First-principles data

Task: estimate the r²SCAN+rVV10//rev-vdW-DF2 result for the reaction Al(dmap)Cl2* → Al(dmap)Cl* + Cl* on Al/Cu-terminated η2-CuAl(001) (axes b < c < a) (dmap: 1-dimethylamino-2-propoxide) (remark: the same calculation in rev-vdW-DF2 missed its lab check).
Answer: activation barrier from the adsorbed reactant 0.20 eV and energy of the transition state relative to the gas-phase reactant -2.02 eV

Q: What does rev-vdW-DF2 give for the splitting of surface-bound HCOOH into surface-bound HCOO and one H adatom on Ru(10-15) with C6H5C2H5 preadsorbed at an areal density of 1.8 nm⁻² (1.69 nm² cell, PhEt: ethylbenzene) (remark: this method missed its lab check on clean surfaces' barriers; an adsorbed state may be short-lived)?
A: The activation barrier from the adsorbed reactant is 0.48 eV.

Q: What does r²SCAN+rVV10//rev-vdW-DF2 give for Hf(NH)I3(ads) → HfNI3(ads) + H(ads) on HfN(100) with mixed Hf/N termination (remark: the same calculation in rev-vdW-DF2 missed its lab check)?
A: The activation barrier from the adsorbed reactant is 1.79 eV.

Q: What does r²SCAN+rVV10//rev-vdW-DF2 give for Mo(PF3)6* → Mo(PF3)5* + PF3* on Mo(110) precovered with 6.8 O atoms/nm² (slab area 1.75 × 10⁻¹⁴ cm² per cell) (remark: the same calculation in rev-vdW-DF2 missed its lab check on clean surfaces' barriers)?
A: The activation barrier from the adsorbed reactant is 1.53 eV and the energy of the transition state relative to the gas-phase reactant is 0.66 eV.

Q: What does optB88-vdW//rev-vdW-DF2 give for the elementary step *SiHF → *SiF + *H on the Ni/Si-terminated (010) facet of NiSi in the cell setting with b < a < c (remark: the same calculation in rev-vdW-DF2 missed its lab check)?
A: The activation barrier from the adsorbed reactant is 0.37 eV.

Q: What does RPBE//rev-vdW-DF2 give for dissociation of adsorbed CO into C and O adatoms on the Al-terminated Ni2Al3(10-11) surface?
A: The activation barrier from the adsorbed reactant is 0.56 eV and the energy of the transition state relative to the gas-phase reactant is -0.19 eV.

Q: What does RPBE//rev-vdW-DF2 give for CH3CH(CH2)CH3 ligand loss, Al(CH3CH(CH2)CH3)3* → Al(CH3CH(CH2)CH3)2* + CH3CH(CH2)CH3*, on the Al-terminated RuAl(100) surface carrying 3.7 preadsorbed Cl atoms per nm² (slab area 1.61 × 10⁻¹⁴ cm² per cell) (remark: the reactant is unbound in this method, so this means little)?
A: The activation barrier from the adsorbed reactant is 0.51 eV.

Task: estimate the r²SCAN+rVV10//rev-vdW-DF2 result for the reaction Ni(CH2CHCH2)(Cp)* → Ni(CH2CHCH)(Cp)* + H* on Al/Ni-terminated NiAl(110) precovered with 2.1 CH3CH(CH2)CH3 per nm² (slab area 0.94 × 10⁻¹⁴ cm² per cell) (remark: the same calculation in rev-vdW-DF2 missed its lab check on clean surfaces' barriers).
Answer: activation barrier from the adsorbed reactant 1.00 eV, energy of the transition state relative to the gas-phase reactant 0.16 eV and energy of the transition state less that on the clean surface, both relative to the gas -0.07 eV

Q: What does optB88-vdW//rev-vdW-DF2 give for the reaction CuCl* → Cu* + Cl* on Al-terminated θ-CuAl2(001) precovered with 19.2 H per nm² (slab area 1.46 × 10⁻¹⁴ cm² per cell) (remark: the same calculation in rev-vdW-DF2 missed its lab check on clean surfaces' barriers; the barrier may be too high, as the path starts above the reactants' lowest state; the saddle has no imaginary mode on a rigid slab; the surface itself rearranges; the layer rearranges into a higher form than its reference, and a lower one may exist; the saddle is mainly another motion than the bond's breaking)?
A: The activation barrier from the adsorbed reactant is 0.63 eV and the energy of the transition state relative to the gas-phase reactant is -2.98 eV.

Task: estimate the optB88-vdW//rev-vdW-DF2 result for formation of cyclo[CH(SiCl2)CHCHCHCH]* and Cl* from cyclo[CH(SiCl3)CHCHCHCH]* on the Ti5Si3(0001) facet with Si/Ti termination (remark: the same calculation in rev-vdW-DF2 missed its lab check; the program warned about an electronic state).
Answer: activation barrier from the adsorbed reactant 0.41 eV and energy of the transition state relative to the gas-phase reactant -1.77 eV

Task: estimate the rev-vdW-DF2 result for the decomposition of AlH(CH3)2* to Al(CH3)2* + H* over Al/Rh-terminated RhAl(110) in the presence of coadsorbed CH2CHCH2 (3.0 nm⁻²) (slab area 1.01 × 10⁻¹⁴ cm² per cell) (remark: this method missed its lab check on clean surfaces' barriers).
Answer: activation barrier from the adsorbed reactant 0.15 eV, reverse activation barrier from the separately adsorbed products 0.30 eV and energy of the transition state relative to the gas-phase reactant -2.23 eV

Q: What does r²SCAN+rVV10//rev-vdW-DF2 give for the reaction Mo((CH3)3CN)2(NH3)* → Mo((CH3)3CNH)((CH3)3CN)(NH2)* on Mo/N-terminated β-Mo2N(001) (remark: the same calculation in rev-vdW-DF2 missed its lab check; the program warned about an electronic state)?
A: The activation barrier from the adsorbed reactant is 0.95 eV.